crystal; symmetry; system; method; remark; result
Ag3ScSr2; P4/mmm, tetragonal; -; HSEsol; -; K0 43 GPa
BiNaSeTe; R3m, rhombohedral; -; vdW-DF-C09; -; enthalpy of formation -0.7 eV atom⁻¹
Hg3Pt2Sr; P6/mmm, hexagonal; +3.38% [0001]/[11-20] shear strain; DFT (PBEsol); without LO-TO splitting; highest optical phonon frequency at Γ 177 cm^-1
MnCo; Pmma; at 8 GPa; r2SCAN meta-GGA; -; volume 10 Å3/atom
VGaO4; I-4, tetragonal; -; vdW-DF-C09; doubtful: it includes the strain energy of another functional's geometry; enthalpy of formation -2.2 eV atom⁻¹
AgPd; P-6m2, hexagonal; -; r2SCAN meta-GGA; -; volume 16 Å3/atom
In2AuSrGe; I4mm, tetragonal; -0.5% [110] uniaxial strain; DFT (PBEsol); -; "density of states within about 0.2 eV of the Fermi energy 0.259 states/eV per atom; ΔE vs. the undeformed cell 0.146 meV/atom; uniaxial tensile stress (negative in compression) -0.390 GPa"
Ti2VMoN2; Imm2; -3% uniaxial strain along [001]; MACE-MPA-0 (machine-learned potential); without LO-TO splitting; highest optical phonon frequency at Γ 595 cm^-1